Calculated properties

1. La2Ni3 (space group Cmce): r2SCAN meta-GGA D(E) averaged from about 0.2 eV below to about 0.2 eV above EF 0.820 states/eV per atom
2. Pb4S2SeTe (space group R3m), R3m order with 10% unlike pairs: r2SCAN meta-GGA calculated energy gap 0.54 eV
3. Fe2In3 (space group P-3m1), +2% (0001) biaxial strain: DFT (PBEsol) V/N 18.8 Å3/atom
4. Cu2ZnGeTe4 (space group I-4), under an applied pressure of 3 GPa: HSE06 hybrid DFT calculated energy gap 0.61 eV